DFT results

## triclinic RbZn2HP2O8 (P-1)
r²SCAN results
stiffness matrix element C44: 18.7 GPa
stiffness matrix element C55: 17.5 GPa
stiffness matrix element C66: 12.4 GPa
stiffness matrix element C14: -0.8 GPa
stiffness matrix element C15: 7.6 GPa
stiffness matrix element C16: 0.1 GPa

## triclinic MnLaN3 (P-1)
r²SCAN results
density-of-states mass of conduction electrons: 1.6 m₀
conduction-band effective DOS at room temperature: 4.9e+19 cm⁻³
separation between the lowest conduction band and the next one of the same spin: 0.55 eV
effective hole mass: 2.0 m₀
m_dh*: 5.3 m₀
N_V (300 K): 3e+20 cm⁻³

## orthorhombic Mo3Nb2Ti3 (Immm)
r²SCAN results
interband contribution to ε_2 at 3 eV: 17
interband contribution to ε_2 at 5 eV: 14

## hexagonal Ni6MgGe6 (P6/mmm)
r²SCAN results
Bader partial charge averaged over Mg sites: 1.66 e
Bader partial charge averaged over Ni sites: -0.17 e
Bader partial charge averaged over Ge sites: -0.10 e

## monoclinic TaInBa2S6 (P21/c)
r2SCAN+rVV10 results
calculated min. direct gap: 1.41 eV
calculated band gap with SOC: 1.19 eV

## B2 rubidium iodide
r2SCAN+rVV10 results
energy separation ΔE to the next valence band: 1.02 eV

## KNiRhF6 (Imma)
r2SCAN+U results
magnetic moment per atom: 0.00 μ_B/atom

## monoclinic UYSr2O6 (P21/c)
r2SCAN+U results
VBM offset between the two spin channels: 1.34 eV
E_CBM(opposite spin) − E_CBM: 0.17 eV

## triclinic C8H8N2O2 (P-1)
r2SCAN+rVV10 results
2p orbital population per N atom (occupied states): 2.3
mean energy of the filled nitrogen 2p states measured from the valence band edge: -6.51 eV

## tetragonal BiGa2Hf5 (I4/mcm)
r²SCAN results
formation energy per atom: -0.39 eV atom⁻¹

## tetragonal Be3Ru2 (P4/mbm)
r²SCAN results
mean atomic volume: 9.9 Å3/atom

## trigonal Ta2CrSr3O9 (P-3m1)
r2SCAN+U results
EFG V_zz (Cr): 0.05 ×10²¹ V/m²
asymmetry parameter of the electric field gradient at Cr: 0.00
unsigned quadrupole coupling constant (QCC) of Cr: 0.198 MHz
position of the highest-frequency peak in the chromium NQR spectrum: 0.099 MHz

## trigonal Mg2CaRb3F9 (P-3m1)
r²SCAN results
average electron effective mass: 0.49 m₀

## Nb5Al3B (P63/mcm)
r²SCAN results
formation energy per atom: -0.47 eV atom⁻¹

## Y2ScCrS6 (P21/c)
r²SCAN results
magnetic moment per atom: 0.00 μ_B/atom

## tetragonal Al3CuPt4La2 (P-4m2)
r²SCAN results
mean La Bader volume: 20.9 Å³
mean Pt Bader volume: 28.5 Å³
mean Cu Bader volume: 14.0 Å³
mean Al Bader volume: 7.3 Å³

## monoclinic NiLa4Ge2 (P21/m)
r²SCAN results
worst-axis resistivity scaling figure of merit ρ_0 × λ: 79.7 ×10⁻¹⁶ Ω m²

## hexagonal YCeH2Cl4 (P-6m2)
r2SCAN+rVV10 results
energy above hull (E_hull): 22 meV per atom
E_coh: 4.41 eV atom⁻¹
density: 3.74 g/cm^3

## triclinic HgCuF3 (P-1)
HSE results
maximum absolute local magnetic moment on Cu (atomic-sphere integration): 0.82 μB

## monoclinic InLi5O4 (P2/m)
HSE results
calculated min. direct gap: 5.19 eV
calculated band gap with SOC: 4.99 eV

## trigonal BaHfAs2O8 (P-3)
r2SCAN with spin–orbit coupling results
energy separation of the spin-split valence bands: 0.00 meV
valence-band spin-splitting coefficient α: 0.00 eV Å
conduction-band spin splitting Δ_c: 0.00 meV
k-linear conduction-band spin-splitting coefficient: 0.00 eV Å

## monoclinic AlGa2InS6 (C2/c)
r²SCAN results
stiffness matrix element C44: 49.0 GPa
stiffness matrix element C55: 41.7 GPa
stiffness matrix element C66: 28.1 GPa
stiffness matrix element C15: 7.9 GPa
stiffness matrix element C25: 14.5 GPa
stiffness matrix element C35: -15.5 GPa

## orthorhombic GaScCa2Se5 (Cmc21)
r²SCAN results
mean Ca Bader volume: 14.4 Å³
mean Sc Bader volume: 10.8 Å³
mean Ga Bader volume: 13.6 Å³
mean Se Bader volume: 32.8 Å³

## monoclinic ScFeCsF6 (C2)
r2SCAN+U results
local magnetic moment on Fe: 3.49 μB

## hexagonal Y2AsTe (P63/mmc)
r2SCAN+rVV10 results
remark: metallic, and in good metals electrons carry most of the heat
B/G: 1.57
speed of longitudinal sound waves: 4.88 km s⁻¹
S-wave velocity V_S: 2.87 km s⁻¹
average sound velocity: 3.18 km s⁻¹
θ_D: 316 K
theoretical minimum κ_L: 0.66 W/mK

## BaCaIrGa (R3m)
r2SCAN+rVV10 results
Ba 5d partial density of states at the Fermi level per eV per Ba atom: 0.59
Ca 3d partial density of states at the Fermi level per eV per Ca atom: 0.35
Ir 5d partial density of states at the Fermi level per eV per Ir atom: 0.36
Ga 4s partial density of states at the Fermi level per eV per Ga atom: 0.053
Ga 4p partial density of states at the Fermi level per eV per Ga atom: 0.61

## monoclinic Re4AgO8F13 (C2)
r2SCAN+rVV10 results
calculated min. direct gap: 2.60 eV
calculated band gap with SOC: 2.29 eV

## KPd2Se3 (R-3m)
r2SCAN+rVV10 results
energy separation ΔE to the next valence band: 0.00 eV

## monoclinic Mo6V2Ti (C2/m)
r²SCAN results
volume-normalized absorption cross section of a small nanosphere in water (400–700 nm): 10 μm²/μm³
volume-normalized absorption cross section of a small nanosphere in water (700–1350 nm): 3.5 μm²/μm³

## SnF2 (C2/m)
r2SCAN+rVV10 results
calculated min. direct gap (incl. SOC): 3.68 eV

## tetragonal CuRh2MgY4 (P4/mmm)
r²SCAN results
Y–Cu nearest-neighbor distance: 2.99 angstrom
Y–Rh nearest-neighbor distance: 2.99 angstrom
Y–Mg nearest-neighbor distance: 3.08 angstrom

## monoclinic OsSr2N2 (C2/m)
r²SCAN results
Os–N nearest-neighbor distance: 1.86 angstrom
Sr–N nearest-neighbor distance: 2.53 angstrom